Calculated properties

hexagonal Zr3Rh2IrGa3 (space group P-62m, hexagonal)
functional: r²SCAN
electric field gradient (EFG) Vzz at gallium nuclei: 3.22 ×10²¹ V/m²
asymmetry parameter η of the Ga EFG tensor: 0.07
absolute value of the nuclear quadrupole coupling constant of gallium: 13.3 MHz
highest ν_NQR(Ga): 6.66 MHz

monoclinic TlICl5 (space group C2/c, monoclinic)
functional: r2SCAN+rVV10
N(EF) with SOC: 0.10 per eV per atom

orthorhombic LaNi (space group Cmcm, orthorhombic)
functional: r²SCAN
modulus of rigidity (G): 13.0 GPa
E-modulus: 36.1 GPa
Poisson's ratio σ: 0.39
calculated density: 7.21 g cm⁻³
inverse volume compressibility: 51.7 GPa
universal elastic anisotropy (AU): 1.7

YHf2Rh2 (space group I4/mmm)
functional: r²SCAN
closest Rh–Rh contact distance: 2.55 Å
nearest-neighbour bond length d(Hf–Rh): 2.65 Å
nearest-neighbour bond length d(Y–Rh): 3.39 Å